| Crystal | Space group | Case | Method | Remark | Surface energy [J/m²] |
|---|---|---|---|---|---|
| Cu1 Hf4 Zr1 (101) surface | P4/mmm | film 12.1 angstroms in thickness | PBEsol | - | 2.07 |
| Pd1 Zn5 (010) surface | Cmmm | film 5.8 angstroms in thickness | r2SCAN | - | 1.24 |
| C4 Ta2 Ti3 (001) surface | C2/m | film 6.5 angstroms in thickness | r2SCAN | - | 2.75 |
| La2 S2 Sc1 Te2 (100) surface | I4/mmm | film 4.8 angstroms in thickness | r2SCAN | - | 0.45 |
| Mg2Pb3S4Se | R-3m | (11-20) surface, 4.0 Å film | PET-MAD-S 1.6 (machine-learned potential) | - | 0.24 |
| Fe3 Ni2 Pt1 (110) surface | P4/mmm | film 7.3 angstroms in thickness | LDA | doubtful: it includes the strain energy of another functional's geometry | 3.08 |
| Au1 Ru2 Ti3 (110) surface | P4/mmm | film 8.6 angstroms in thickness | PET-OMat-S (machine-learned potential) | - | 1.86 |
| Ge5SSe3Te | R3m | (11-20) surface, 4.0 Å film | r2SCAN | - | 0.19 |
| C4 Hf3 W1 (010) surface | C2/m | film 4.8 angstroms in thickness | PET-OMAD-S (machine-learned potential) | - | 3.55 |
| Br1 Cl2 Rb1 Sr1 (101) surface | P4/mbm | film 4.7 angstroms in thickness | r2SCAN | - | 0.29 |
| As1 La1 S1 Sr1 (11$\bar{2}$0) surface | R3m | film 4.3 angstroms in thickness | SCAN | doubtful: it includes the strain energy of another functional's geometry | 0.84 |
| ordered Sr$_{0.8}$Ca$_{0.2}$O (001) surface | I4/m | film 10.1 angstroms in thickness | MACE-MPA-0 (machine-learned potential) | - | 0.53 |
| Ag2 Se3 Si1 (010) surface | Cmc2$_{1}$ | film 10.8 angstroms in thickness | HSE06 | - | 0.20 |
| CsNaHgTe2 | I-4m2 | (100) surface, 9.5 Å film | PBEsol | - | 0.22 |
| RbKCdO2 | I4mm | (110) surface, 11.3 Å film | LDA | doubtful: it includes the strain energy of another functional's geometry | 0.33 |
| O1 Sc3 (10$\bar{1}$0) surface | R$\bar{3}$c | film 4.8 angstroms in thickness | MACE-MPA-0 (machine-learned potential) | - | 1.27 |
| Mg2 Sc1 Y3 (101) surface | P4/mmm | film 3.5 angstroms in thickness | LDA | doubtful: it includes the strain energy of another functional's geometry | 1.27 |
| Sc3GaO | P63/mmc | (10-10) surface, 15.8 Å film | r2SCAN | - | 1.33 |
| C1 F2 N2 Sr2 (11$\bar{2}$0) surface | P$\bar{3}$m1 | film 4.0 angstroms in thickness | HSE06 | - | 0.47 |
| As1 Sn1 (10$\bar{1}$0) surface | P6$_{3}$/mmc | film 3.4 angstroms in thickness | HISS | doubtful: it includes the strain energy of another functional's geometry | 0.60 |
| As1 Cu1 Ge1 Zr1 (100) surface | P4/nmm | film 5.5 angstroms in thickness | HSE06 | doubtful: it includes the strain energy of another functional's geometry | 1.78 |
| Mn5 Nb4 Zr1 (101) surface | P4/mmm | film 9.0 angstroms in thickness | HSE12s | doubtful: it includes the strain energy of another functional's geometry | 0.56 |
| Hf3Si2 | P4/mbm | (101) surface, 8.0 Å film | rev-vdW-DF2 | doubtful: it includes the strain energy of another functional's geometry | 2.64 |
| Cl5 Co1 La4 (010) surface | C2/m | film 8.7 angstroms in thickness | PBEsol | - | 0.58 |